First-principles data

PBEsol run on BaInTaO5, (110) film, about 11 Å thick (on the ordered crystal's own axes), with Ca for the outermost Ba finished: mean nearest-neighbour distance = 2.015 Å, thickness between the outermost atoms = 8.847 Å, distance from a substituted site to the nearest host atom in the film = 2.223 Å
r2SCAN+SOC run on Bi6AuPd (R-3) finished: electronic DOS in a window of about ±0.2 eV centered on the Fermi energy = 0.539 states/eV per atom